First-principles data

According to mBJ, GeTe2 (space group P3121) has a calculated band gap of 0.7 eV. In the lab, GeTe2 (phase not stated) shows an optical gap of 0.82 eV (film, annealed at 100 °C, partly crystallised, Tauc plot). At the hybrid DFT (HSE06) level, BaSb2Al2O7 (space group No. 155) (uniaxial strain ε = +2.4% along [11-20]) shows a calculated smallest direct gap of 4.689 eV. At the DFT (r2SCAN) level, WNbMoAl (space group No. 99) shows a resistivity at 300 K of 40 μΩ cm. At the DFT (PBEsol) level, Au2NiIn (space group I-4m2) shows an elastic constant C13 of 139.8 GPa, an elastic constant C33 of 184.7 GPa, an elastic constant C44 of 37.27 GPa, a Drude plasma energy (mean over directions) of 6.291 eV, a Drude plasma energy (in the basal plane) of 5.619 eV and a Drude plasma energy (along c) of 7.455 eV.